First-principles data

According to r2SCAN, tetragonal Ga2Se3 (gallium sesquiselenide) [I41md, no. 109] has a computed lowest direct bandgap of 2.29 eV. Experiment gives Ga2Se3 (α, sphalerite, F-43m) a smallest direct gap of 2.1 eV.
According to r2SCAN, tetragonal Pd5Se4 [I4/m, no. 87] has a modulus of elasticity in shear of 15 GPa and a tensile modulus of 43 GPa.